hexagonal Ag1 Co1 (space group P-6m2), Cd_Ag defect (next to 9 Ag and 3 Co), 1 of 27 replaced; GGA-PBEsol; density of states within about 0.4 eV of the Fermi level: 0.789 states/eV per atom; spin polarisation near the Fermi level: -56.37 %; net spin moment of the cell: 46.06 μB; largest spin moment on one atom: 1.799 μB
Sc2CoNiGa10 (space group P4/mmm), neutral Ga vacancy (next to 8 Ga and 4 Sc), 28-atom cell; r²SCAN; density of states within about 0.4 eV of the Fermi level: 0.326 states/eV per atom
Zr6RhAl2 (space group P-62m), neutral Zr-on-Al antisite, 27-atom cell; GGA-PBEsol; density of states within about 0.4 eV of the Fermi level: 1.001 states/eV per atom
Ti2WAl (space group P4/mmm), neutral W-on-Ti antisite, 32-atom cell; HSE06; density of states within about 0.4 eV of the Fermi level: 0.428 states/eV per atom
Co2AlSi2 (space group P-3m1); LDA; density of states within about 0.4 eV of the Fermi level: 0.327 states/eV per atom
rhombohedral Cu5 Mo1 (space group R-3c); r²SCAN; density of states within about 0.4 eV of the Fermi level: 0.738 states/eV per atom
monoclinic Fe2 Pt3 Rh4 (space group C2/m); r²SCAN (remark: not the ground state); density of states within about 0.4 eV of the Fermi level: 0.931 states/eV per atom; spin polarisation near the Fermi level: -2.63 %; largest spin moment on one atom: 3.482 μB
monoclinic As4 Hf1 Ni4 Ti1 Zr1 (space group Pm); HSE06 (remark: doubtful: the average over energy may be far from the value at the Fermi level itself, and can even change the other way); density of states within about 0.4 eV of the Fermi level: 0.199 states/eV per atom
tetragonal Ga1 Pd6 Zr1 (space group P4/mmm), neutral V_Pd defect (next to 8 Pd and 4 Zr), simulation box of 32 atoms; HSE06; density of states within about 0.4 eV of the Fermi level: 0.208 states/eV per atom
A15 Mo3Ge, Sr_Mo defect, 1 of 24 replaced; HSE06; density of states within about 0.4 eV of the Fermi level: 0.404 states/eV per atom
cubic N1 Sr3 Zn1 (space group Pm-3m), neutral V_N defect, simulation box of 35 atoms; rev-vdW-DF2; density of states within about 0.4 eV of the Fermi level: 0.791 states/eV per atom
hexagonal Sb3 Y5 (space group P6_3/mcm), neutral V_Y defect (15-fold site), simulation box of 32 atoms; r²SCAN; density of states within about 0.4 eV of the Fermi level: 0.753 states/eV per atom
Ir3Sn7 (space group Im-3m), Pt substituting for Ir, 1 in 12; HSEsol; density of states within about 0.4 eV of the Fermi level: 0.218 states/eV per atom
monoclinic Ca3 Ge4 Mg4 (space group C2/m), Sb_Ge defect (6-fold site), 1 of 12 replaced; optB88-vdW; density of states within about 0.4 eV of the Fermi level: 0.178 states/eV per atom
cubic Mg1 Rh4 Sr1 (space group F-43m); LDA; density of states within about 0.4 eV of the Fermi level: 1.116 states/eV per atom; shear modulus (Hill average): 44.15 GPa; Young's modulus (Hill average): 121.3 GPa; elastic constant C11: 197.3 GPa; elastic constant C12: 141.6 GPa; elastic constant C44: 60.13 GPa
triclinic Ge1 Hf3 (space group P1), neutral V_Hf defect (next to 3 Ge and 10 Hf), simulation box of 32 atoms; HSE06; density of states within about 0.4 eV of the Fermi level: 0.636 states/eV per atom
Ti9In2Pd16 (space group Cm), close pair; GGA-PBEsol; density of states within about 0.4 eV of the Fermi level: 0.535 states/eV per atom; interaction energy of the pair (negative for attraction): 0.743 eV
triclinic S8 Ti2 V1 Zr1 (space group P-1), neutral Vac_Ti defect (site 1 of 2), simulation box of 36 atoms; r²SCAN; density of states within about 0.4 eV of the Fermi level: 0.341 states/eV per atom; net spin moment of the cell: 0.000 μB; largest spin moment on one atom: 0.000 μB
α′-Ag3In (space group Pm-3m); optB86b-vdW (remark: doubtful); density of states within about 0.4 eV of the Fermi level: 0.328 states/eV per atom
tetragonal Ag1 Ga2 Rh2 (space group P4/mbm), neutral V_Ga defect, simulation box of 30 atoms; r²SCAN; density of states within about 0.4 eV of the Fermi level: 0.418 states/eV per atom
hexagonal Au2 Ca1 In1 (space group P6_3/mmc), Ga_In defect, 1 of 8 replaced; HSE06; density of states within about 0.4 eV of the Fermi level: 0.316 states/eV per atom
orthorhombic B2 Mo5 P1 (space group Fmmm), S_P defect, 1 of 4 replaced; GGA-PBEsol; density of states within about 0.4 eV of the Fermi level: 0.637 states/eV per atom
FeB (space group P-6m2); SCAN+rVV10; density of states within about 0.4 eV of the Fermi level: 0.405 states/eV per atom
tetragonal Cu1 Rh1 Ti1 (space group I4mm), neutral V_Ti defect, simulation box of 27 atoms; TASK; density of states within about 0.4 eV of the Fermi level: 0.502 states/eV per atom
tetragonal Ag2 Ba1 Zn2 (space group I4/mmm), Li_Zn defect, 1 of 10 replaced; r²SCAN; density of states within about 0.4 eV of the Fermi level: 0.475 states/eV per atom
Co1 Pt1 Se4, neutral V_Co defect in a sheet, simulation box of 36 atoms; N12; density of states within about 0.4 eV of the Fermi level: 0.473 states/eV per atom
hexagonal Ni6 P4 Sc1 (space group P-6m2), neutral Ni_P defect (9-fold site), simulation box of 33 atoms; r²SCAN; density of states within about 0.4 eV of the Fermi level: 0.542 states/eV per atom; spin polarisation near the Fermi level: -12.73 %; net spin moment of the cell: 1.163 μB; largest spin moment on one atom: 0.867 μB
Zn4Al3 (space group P63/m), neutral Zn-on-Al antisite, 28-atom cell; MS-PBEl; density of states within about 0.4 eV of the Fermi level: 0.342 states/eV per atom
cubic titanium carbide, Re_Ti defect, doped with 3.7% rhenium; HSE06; density of states within about 0.4 eV of the Fermi level: 0.148 states/eV per atom
cubic Al2 N1 Sc6 (space group Fm-3m); GGA-PBEsol; density of states within about 0.4 eV of the Fermi level: 0.806 states/eV per atom
orthorhombic In2 Mg1 Rh1 (space group Cmcm), neutral N_i defect, simulation box of 24 atoms; BEEF-vdW; density of states within about 0.4 eV of the Fermi level: 0.378 states/eV per atom
HfMn2Pt9 (space group P4/mmm); r2SCAN+rVV10; density of states within about 0.4 eV of the Fermi level: 0.647 states/eV per atom; spin polarisation near the Fermi level: 19.04 %; largest spin moment on one atom: 4.184 μB